Calculated properties

We ran HSE06 hybrid DFT on the N_O–Ta_Hf pair in monoclinic hafnium(IV) oxide [No. 14] (in its lowest form at each charge) (remark: the pair may not be bound; not checked against measurements) and found that its defect relaxation volume in charge state +3 at EF = E_VBM is 0.6 Å³ and its ΔV_rel (q = +3, EF = EC) is 0.7 Å³.
When the B_Si–Cl_C pair in 4H-carborundum (in its lowest form at each charge) is calculated with r2SCAN meta-GGA (remark: not checked against measurements), the relaxation volume in charge state 0 is 5.4 Å³, the dE_f/dε for biaxial strain in the (001) plane, tension positive, q = 0 is -192 meV/%, the minimum ∂E_form/∂ε over orientations, uniaxial tension along [100] with lateral relaxation, charge state 0 is -111 meV/% and the strain derivative of the defect formation energy for uniaxial stress along [100] (tensile strain positive), charge state 0, maximum over defect orientations is -49 meV/%.
We ran r2SCAN meta-GGA on Sc on Zr's site next to Si on Zr's site in monoclinic ZrO2 [P21/c] (in its lowest form at each charge) (remark: not checked against measurements) and found that its defect relaxation volume in charge state -1 at EF = E_VBM is 3.1 Å³, its ΔV_rel (q = -1, EF = EC) is 3.0 Å³, its strain derivative of the defect formation energy, dE_f/dε, for biaxial tension in the (001) plane, q = -1, EF at the VBM is 129 meV/% and its ∂E_form/∂ε for [100] uniaxial loading with free lateral relaxation, tensile strain positive, charge -1, Fermi energy at the VBM is -19 meV/%.
When the As_C–Be_C pair in carbon (C) [No. 227] (in its lowest form at each charge) is calculated with HSE06 hybrid DFT, the defect relaxation volume in charge state +1 at EF = E_VBM is 10.7 Å³, the ΔV_rel (q = +1, EF = EC) is 11.6 Å³, the strain derivative of the defect formation energy, dE_f/dε, for biaxial tension in the (001) plane, q = +1, EF at the VBM is -553 meV/%, the rate of change of the formation energy with uniaxial-stress tensile strain along [110], q = +1, Fermi energy at the valence band edge, lowest value over orientations is -404 meV/% and the strain coefficient of the formation energy (tension positive) for uniaxial loading along [110] with free lateral relaxation, most positive over orientations, charge +1, Fermi level at EV is -144 meV/%.
We ran DD-r²SCAN on the Hf_Si–N_O pair in low quartz (silicon(IV) oxide) (in its lowest form at each charge) (remark: the pair may not be bound; not checked against measurements) and found that its relaxation volume in charge state 0 is 25.7 Å³.
We ran HSE06 hybrid DFT on Ca on Al's site next to a vacancy of O in α-Al2O3 [R-3c] (in its lowest form at each charge) (remark: not checked against measurements) and found that its defect relaxation volume in charge state -1 at EF = E_VBM is 9.7 Å³, its ΔV_rel (q = -1, EF = EC) is 1.4 Å³, its strain derivative of the defect formation energy, dE_f/dε, for biaxial tension in the (001) plane, q = -1, EF at the VBM is -388 meV/%, its rate of change of the formation energy with uniaxial-stress tensile strain along [100], q = -1, Fermi energy at the valence band edge, lowest value over orientations is -138 meV/% and its strain coefficient of the formation energy (tension positive) for uniaxial loading along [100] with free lateral relaxation, most positive over orientations, charge -1, Fermi level at EV is -132 meV/%.
We ran DD-r²SCAN on the C_Ge–Sn_Ge pair in diamond-cubic germanium [No. 227] (in its lowest form at each charge) and found that its relaxation volume in charge state 0 is -16.1 Å³, its dE_f/dε for biaxial strain in the (001) plane, tension positive, q = 0 is 97 meV/%, its minimum ∂E_form/∂ε over orientations, uniaxial tension along [110] with lateral relaxation, charge state 0 is 43 meV/% and its strain derivative of the defect formation energy for uniaxial stress along [110] (tensile strain positive), charge state 0, maximum over defect orientations is 52 meV/%.
We ran DD-r²SCAN on the W_Hf–Y_Hf pair in hafnium zirconate (HfZrO₄) [No. 7] (an ordered alloy, in its lowest form at each charge) (remark: not checked against measurements) and found that its relaxation volume in charge state 0 is 2.7 Å³.
When the point defect Crᵢ in zinc blende ZnS (in the lowest form on its migration path) is calculated with DFT (PBEsol) (remark: not checked against measurements), the defect relaxation volume in charge state +1 at EF = E_VBM is 14.9 Å³ and the ΔV_rel (q = +1, EF = EC) is 23.7 Å³.
When Mg on B's site next to Mg on B's site in BN [F-43m] (in its lowest form at each charge) is calculated with DD-r²SCAN (remark: the pair may not be bound; not checked against measurements), the defect relaxation volume in charge state -2 at EF = E_VBM is 20.7 Å³, the ΔV_rel (q = -2, EF = EC) is 19.5 Å³, the minimum dE_f/dε over defect orientations for biaxial tensile strain in the (001) plane, q = -2, EF at the VBM is -867 meV/%, the biaxial strain coefficient of the defect formation energy ((001) plane, tensile positive), highest value over all orientations, charge state -2, Fermi energy at the valence-band edge is -767 meV/%, the rate of change of the formation energy with uniaxial-stress tensile strain along [110], q = -2, Fermi energy at the valence band edge, lowest value over orientations is -440 meV/% and the strain coefficient of the formation energy (tension positive) for uniaxial loading along [110] with free lateral relaxation, most positive over orientations, charge -2, Fermi level at EV is -334 meV/%.